Within r²SCAN+rVV10, C13H8O3S [C2/c] is found to have a formation energy from the elements of -0.15 eV/atom.
SrPdPuS3 [P2_1/m] was studied in r2SCAN meta-GGA, where its formation energy from the elements equals -1.75 eV/atom.
Ti3Cu4Sn4 [Immm] was studied in r2SCAN meta-GGA, where its formation energy from the elements equals -0.07 eV/atom.
Within r2SCAN meta-GGA, CsCl-type LuPd is found to have a formation energy from the elements of -0.94 eV/atom.
Ca2TiPd3Sb4 [P-4m2] was studied in r2SCAN meta-GGA, where its formation energy from the elements equals -0.76 eV/atom.
BaCaMnS3 [Cmcm] was studied in r²SCAN+rVV10, where its formation energy from the elements equals -2.00 eV/atom.
Within r²SCAN+rVV10, C20H22N2NiO10S2 [P-1] is found to have a formation energy from the elements of -0.43 eV/atom.
Within r2SCAN meta-GGA, Zr2PtGa [P21/m] is found to have a formation energy from the elements of -0.89 eV/atom.
Mg2Ir3Al9 [Cmcm] was studied in r2SCAN meta-GGA, where its formation energy from the elements equals -0.61 eV/atom.
Within r2SCAN meta-GGA, PdPtCu2 [Fm-3m] is found to have a formation energy from the elements of -0.13 eV/atom.
Within r2SCAN meta-GGA, BaNiIn4 [Pmma] is found to have a formation energy from the elements of -0.39 eV/atom.
Within r2SCAN meta-GGA, Rb2AuF5 [P4/mmm] is found to have a formation energy from the elements of -2.10 eV/atom.
Ti3NiIr2ZnAl2 [Amm2] was studied in r2SCAN meta-GGA, where its formation energy from the elements equals -0.77 eV/atom.
Within r2SCAN meta-GGA, YPdSn3 [Cmmm] is found to have a formation energy from the elements of -0.54 eV/atom.
Within r2SCAN meta-GGA, YRuIrGe2 [I-4m2] is found to have a formation energy from the elements of -0.80 eV/atom.
Within r2SCAN meta-GGA, LiSn2F5 [Cc] is found to have a formation energy from the elements of -2.54 eV/atom.